{"compound": "Hf6Fe5Ni", "space_group": "Immm", "method": "r2SCAN", "mean Bader atomic volume of hafnium [Å³]": 14.0, "mean Bader atomic volume of iron [Å³]": 17.1, "mean Bader atomic volume of nickel [Å³]": 17.3}